DFT results

Calculations on Fe on the Mn site in Ni2In-type MnCoGe (8.33% Fe-doped) with r2SCAN yield a lattice constant a of 4.070 Å, a lattice constant c of 5.292 Å, a mean distance from the doped site to its 14 nearest neighbours of 2.676 Å and a change in volume per atom of -0.462 %.